Calculated properties

| crystal | symmetry | case | method | remark | defect formation energy [eV] |
|---|---|---|---|---|---|
| VNb₄Se₈ | #194 | neutral vanadium-on-Nb antisite defect (site 2 of 2), pure-element reservoirs, 26-atom supercell | MACE-MPA-0 (machine-learned potential) | - | 0.82 |
| Al₂In₃P₅ | #44 | neutral Cu interstitial defect, pure-element reservoirs, 30-atom supercell | PBE | doubtful: it includes the strain energy of another functional's geometry | 2.23 |